Computed values

compound  symmetry  theory  result
intermetallic BaAgIn  Pnma  r²SCAN  In 5p orbital occupancy per atom 2.8; barycentre of the filled part of the In 5p band referenced to the Fermi energy -1.80 eV
MgTh8S17  C2/m  r²SCAN  Th 6d orbital occupancy per atom 2.2; Th 5f orbital occupancy per atom 0.6; thorium 5f band centre (filled states only, valence band top at zero) -1.78 eV; S 3p orbital occupancy per atom 4.6; sulfur 3p band centre (filled states only, valence band top at zero) -2.22 eV
Rb4PaNp3Te8 (rubidium protactinium neptunium telluride)  R-3m  r2SCAN+rVV10  Np 5f orbital occupancy per atom 4.2; barycentre of the filled part of the Np 5f band referenced to the Fermi energy -1.55 eV; Te 5s orbital occupancy per atom 1.7; barycentre of the filled part of the Te 5s band referenced to the Fermi energy -11.49 eV; Te 5p orbital occupancy per atom 4.7; barycentre of the filled part of the Te 5p band referenced to the Fermi energy -3.16 eV
Al  Fm-3m  r²SCAN  Al 3p orbital occupancy per atom 2.1; barycentre of the filled part of the Al 3p band referenced to the Fermi energy -4.54 eV
Sn4SbTe2Se  P2/m  r2SCAN+rVV10  Sn 5s orbital occupancy per atom 1.8; barycentre of the filled part of the Sn 5s band referenced to the Fermi energy -6.34 eV; Sn 5p orbital occupancy per atom 2.0; Sb 5s orbital occupancy per atom 1.6; barycentre of the filled part of the Sb 5s band referenced to the Fermi energy -9.26 eV; Sb 5p orbital occupancy per atom 3.5
Ca2NiRhSb2 (calcium nickel rhodium antimonide)  Ibam  r²SCAN  Sb 5p orbital occupancy per atom 4.2; barycentre of the filled part of the Sb 5p band referenced to the Fermi energy -3.23 eV
BiTi2TaO8  C2/m  r²SCAN  Bi 6s orbital occupancy per atom 1.8; bismuth 6s band centre (filled states only, valence band top at zero) -8.05 eV; Bi 6p orbital occupancy per atom 1.1; bismuth 6p band centre (filled states only, valence band top at zero) -4.64 eV; Ti 3d orbital occupancy per atom 2.0; titanium 3d band centre (filled states only, valence band top at zero) -3.74 eV
TlVO2F2  P21/m  r²SCAN  Tl 6s orbital occupancy per atom 1.8; thallium 6s band centre (filled states only, valence band top at zero) -1.99 eV; Tl 6p orbital occupancy per atom 0.4; thallium 6p band centre (filled states only, valence band top at zero) -3.28 eV; V 3d orbital occupancy per atom 2.8; vanadium 3d band centre (filled states only, valence band top at zero) -3.68 eV
La2Ni3RuSi4 (lanthanum nickel ruthenium silicide)  P-4m2  r²SCAN  La 5d orbital occupancy per atom 2.4; barycentre of the filled part of the La 5d band referenced to the Fermi energy -2.98 eV; La 4f orbital occupancy per atom 0.2; barycentre of the filled part of the La 4f band referenced to the Fermi energy -2.03 eV; Ni 3d orbital occupancy per atom 8.8; barycentre of the filled part of the Ni 3d band referenced to the Fermi energy -2.30 eV
intermetallic Fe3CoRh12  P4/mmm  r²SCAN  Fe 3d orbital occupancy per atom 6.4; barycentre of the filled part of the Fe 3d band referenced to the Fermi energy -3.66 eV; Co 3d orbital occupancy per atom 7.5; barycentre of the filled part of the Co 3d band referenced to the Fermi energy -3.12 eV; Rh 4d orbital occupancy per atom 8.3; barycentre of the filled part of the Rh 4d band referenced to the Fermi energy -2.90 eV
Ba(VO)2(PO4)2  P21/c  r2SCAN+U  O 2p orbital occupancy per atom 5.0; oxygen 2p band centre (filled states only, valence band top at zero) -4.03 eV
Y6InAs2Te3  C2/m  r2SCAN+rVV10  Y 4d orbital occupancy per atom 2.0; In 5s orbital occupancy per atom 1.2; barycentre of the filled part of the In 5s band referenced to the Fermi energy -5.56 eV; In 5p orbital occupancy per atom 2.5; barycentre of the filled part of the In 5p band referenced to the Fermi energy -1.24 eV; As 4s orbital occupancy per atom 1.5
Rb2AgPuCl6 (rubidium silver plutonium chloride)  I4/m  r2SCAN+U  Rb 4p orbital occupancy per atom 6.0; rubidium 4p band centre (filled states only, valence band top at zero) -10.33 eV; Ag 4d orbital occupancy per atom 9.9; silver 4d band centre (filled states only, valence band top at zero) -2.03 eV; Pu 6d orbital occupancy per atom 1.9; Pu 5f orbital occupancy per atom 5.3
Rb2AgBiF6  P21/c  r²SCAN  Bi 6p orbital occupancy per atom 1.0; bismuth 6p band centre (filled states only, valence band top at zero) -5.41 eV; F 2p orbital occupancy per atom 5.7; fluorine 2p band centre (filled states only, valence band top at zero) -4.01 eV
Co4Ni15Ge (cobalt nickel germanide)  P4/mmm  r²SCAN  Ge 4p orbital occupancy per atom 3.2; barycentre of the filled part of the Ge 4p band referenced to the Fermi energy -5.08 eV
Ag2MgF8  P21/c  r²SCAN  Ag 4d orbital occupancy per atom 8.9; silver 4d band centre (filled states only, valence band top at zero) -3.01 eV; F 2p orbital occupancy per atom 5.6; fluorine 2p band centre (filled states only, valence band top at zero) -2.28 eV
TmMn2Ge2 (thulium manganese germanide)  I4/mmm  r²SCAN  Ge 4p orbital occupancy per atom 3.3; barycentre of the filled part of the Ge 4p band referenced to the Fermi energy -3.50 eV
AcZnAsO  P4/nmm  r²SCAN  Ac 6d orbital occupancy per atom 1.3; actinium 6d band centre (filled states only, valence band top at zero) -3.69 eV; Ac 5f orbital occupancy per atom 0.5; actinium 5f band centre (filled states only, valence band top at zero) -3.08 eV; Zn 3d orbital occupancy per atom 10; zinc 3d band centre (filled states only, valence band top at zero) -7.26 eV
La4GaC (lanthanum gallium carbide)  Cmc21  r²SCAN  Ga 4p orbital occupancy per atom 2.2; barycentre of the filled part of the Ga 4p band referenced to the Fermi energy -1.31 eV; C 2p orbital occupancy per atom 3.0; barycentre of the filled part of the C 2p band referenced to the Fermi energy -2.17 eV
Ca3Pt4Ge4 (calcium platinum germanide)  Immm  r²SCAN  Pt 5d orbital occupancy per atom 9.1; barycentre of the filled part of the Pt 5d band referenced to the Fermi energy -3.44 eV; Ge 4s orbital occupancy per atom 1.6; barycentre of the filled part of the Ge 4s band referenced to the Fermi energy -8.90 eV; Ge 4p orbital occupancy per atom 3.2; barycentre of the filled part of the Ge 4p band referenced to the Fermi energy -3.23 eV
Ta3Nb5  P4/mmm  r²SCAN  Ta 5d orbital occupancy per atom 3.9; barycentre of the filled part of the Ta 5d band referenced to the Fermi energy -1.65 eV; Nb 4d orbital occupancy per atom 4.3; barycentre of the filled part of the Nb 4d band referenced to the Fermi energy -1.67 eV
intermetallic CrAl  P4/nmm  r²SCAN  Cr 3d orbital occupancy per atom 5.2; barycentre of the filled part of the Cr 3d band referenced to the Fermi energy -2.29 eV; Al 3p orbital occupancy per atom 2.2; barycentre of the filled part of the Al 3p band referenced to the Fermi energy -4.03 eV
Cs2KBO3  C2  r²SCAN  Cs 5p orbital occupancy per atom 5.9; cesium 5p band centre (filled states only, valence band top at zero) -8.22 eV; K 3p orbital occupancy per atom 5.9; potassium 3p band centre (filled states only, valence band top at zero) -13.08 eV; B 2p orbital occupancy per atom 1.1; boron 2p band centre (filled states only, valence band top at zero) -3.55 eV
intermetallic Pd4Ag3Ga  I4/mmm  r²SCAN  Ga 4p orbital occupancy per atom 2.1; barycentre of the filled part of the Ga 4p band referenced to the Fermi energy -3.92 eV